Computed values

Ce2Co3FeP4 (space group C222) by r²SCAN (remark: doubtful) → ΔE_f -0.99 eV/atom